With BLYP, we obtain for Heusler AlCo<sub>2</sub>Ta a volume of 14 Å³/atom.
With HSE06, we obtain for orthorhombic Cd<sub>7</sub>S<sub>4</sub>Se<sub>3</sub> (Imm2) a volume of 27 Å³/atom.
Calculations on hexagonal PdScSi (P6<sub>3</sub>/mmc) with LAK yield a volume of 17 Å³/atom.
With SOGGA, we obtain for tetragonal Al<sub>2</sub>MgSe<sub>4</sub> (I-4) a volume of 25 Å³/atom.
Calculations on rhombohedral ZnGePAs (R3m) with PBEsol yield a volume of 21 Å³/atom.
With vdW-DF, we obtain for trigonal Al<sub>2</sub>In<sub>2</sub>SeTe<sub>3</sub> (P3m1) a volume of 36 Å³/atom.
Calculations on orthorhombic Ta<sub>2</sub>AlScO<sub>8</sub> (Cmmm) with HSE06 yield a volume of 11 Å³/atom.
Calculations on trigonal ZrSSe (P3m1) with r2SCAN+D3(BJ) yield a volume of 24 Å³/atom.
With LDA, we obtain for tetragonal ZnCu<sub>2</sub>Sr<sub>2</sub>O<sub>2</sub>Se<sub>2</sub> (I4/mmm) a volume of 16 Å³/atom.
Calculations on tetragonal ZnMgSr<sub>2</sub> (P4mm) with PBEsol yield a volume of 32 Å³/atom.
With PET-MAD-S 1.6 (machine-learned potential), we obtain for cubic Mo<sub>6</sub>SiAs (Pm-3) a volume of 15 Å³/atom.
Calculations on Nb5Ru (P4/mmm) (+1.6% uniaxial strain along [100]) with r2SCAN yield a volume of 17 Å³/atom.